Crystal	Space group	System	Method	V/N [Å³/atom]
intermetallic WCu5	C2/m, no. 12	-	r2SCAN meta-GGA	12
francium thallium niobium sulfide (FrTl2NbS4)	I-42m, no. 121	uniaxial strain ∥ [110]: +1.6%	PET-MAD-S 1.6+D3(BJ) (machine-learned potential)	31
In3Al4P4As3	R3m, no. 160	-	MS1	24
magnesium bismuth fluoride (MgBi2F8)	C2/m, no. 12	-	r²SCAN+rVV10	14
intermetallic BaPdCuGa	R3m, no. 160	(0001) biaxial strain, ε = +1.5%	AM05	23
GaIn4As3P2	R3m, no. 160	-	r2SCAN meta-GGA	26
CdGeAsSb	Cc, no. 9	(100) biaxial strain, ε = +2%	GAM	32
lanthanum palladium manganese germanide (LaPdMnGe2)	I-4m2, no. 119	(110) biaxial strain, ε = -1%	r2SCAN meta-GGA	19
Ba2SrO3	Immm	-1.5% uniaxial strain along [010]	rigid-ion Morse (force field)	19
strontium calcium oxide (Sr2CaO3)	P-3m1, no. 164	-	rSCAN	16
rubidium calcium thorium telluride (Rb2CaThTe4)	P2/m, no. 10	-	r2SCAN meta-GGA	40
Pb2Sn2SeS2Te	Cm, no. 8	-	DFT (PBEsol)	27
InGaBSb3	Imm2	-	PET-MAD-S 1.6 (machine-learned potential)	27
yttrium scandium germanide (YScGe2)	Pm, no. 6	-	HSE06 hybrid DFT	21
hafnium phosphide (HfP2)	P6/mmm, no. 191	-	r²SCAN+SOC	16
intermetallic BaAu2Ga2	I4/mmm, no. 139	-	HSE06 hybrid DFT	23